| crystal | space group | case | functional | remark | result |
|---|---|---|---|---|---|
| In2Te2S | Cm, no. 8 | - | PBE | - | unit-cell edge length a 14.33 Å; b 4.262 Å; length of lattice vector c 6.188 Å; D_calc 4.944 g cm⁻³; average nearest-neighbor distance 2.661 Å; lattice parameter β (conventional cell) 113.3 degrees |
| IrPd2NiSi2 | P3m1, no. 156 | - | PBEsol | - | formation energy per atom -0.5 eV atom⁻¹ |
| Ta2VW3 | Cmmm, no. 65 | - | PBEsol | - | theoretical bandgap 0.0 eV |
| rock-salt LuBi | Fm-3m | (001) surface, 15.5 Å film | PBE | - | DOS near EF (about ±0.2 eV) 0.131 states/eV per atom |
| CoCu | P4/mmm | - | LDA | - | magnetic moment 0.8 μB per atom |
| MoCr2Si6 | C222 | - | PBE | - | unit-cell edge length a 4.510 Å; b 7.765 Å; length of lattice vector c 6.450 Å |
| NiPdSi | F-43m, no. 216 | (110) surface plane, 9.8 Å slab | PBEsol | - | workfunction 5.0 eV |
| GaAl3P3As | R3m, no. 160 | neutral V_P defect (next to 1 Al and 3 Ga), 32-atom supercell, referenced to the pure elements | LDA | doubtful | defect formation enthalpy ΔHf 3.4 eV |